Calculated properties

Task: estimate the r2SCAN shifted to the HSE06 gap result for KNa<sub>2</sub>ZnF<sub>5</sub> (Immm, No. 71).
Answer: static index of refraction (electronic only) 1.39, ε<sub>∞</sub> 1.93, refractive index n (λ = 589 nm) 1.40, long-wavelength birefringence 0.011, birefringence (λ = 589 nm) 0.011 and Abbe number (ν<sub>d</sub>) 97

Task: estimate the r2SCAN shifted to the HSE06 gap+SOC result for Na<sub>3</sub>Ac<sub>2</sub>BiS<sub>6</sub> (C2/m, No. 12).
Answer: static index of refraction (electronic only) 2.42, ε<sub>∞</sub> 5.84, refractive index n (λ = 589 nm) 2.62, long-wavelength birefringence 0.127, birefringence (λ = 589 nm) 0.166 and Abbe number (ν<sub>d</sub>) 7.5

Task: estimate the r2SCAN shifted to the HSE06 gap result for K<sub>2</sub>Pd(OH)<sub>6</sub> (R-3, No. 148).
Answer: static index of refraction (electronic only) 1.82, ε<sub>∞</sub> 3.33, refractive index n (λ = 589 nm) 1.88, long-wavelength birefringence 0.046, birefringence (λ = 589 nm) 0.054 and Abbe number (ν<sub>d</sub>) 22

Q: What does r2SCAN+rVV10 shifted to the HSE06 gap give for Hg<sub>2</sub>BrF<sub>3</sub> (C2/m, No. 12)?
A: The static index of refraction (electronic only) is 1.98, the ε<sub>∞</sub> is 3.92, the refractive index n (λ = 589 nm) is 2.06, the long-wavelength birefringence is 0.207, the birefringence (λ = 589 nm) is 0.241 and the lowest photon energy with direct absorption coefficient α<sub>dir</sub> ≥ 1 μm⁻¹ is 2.72 eV.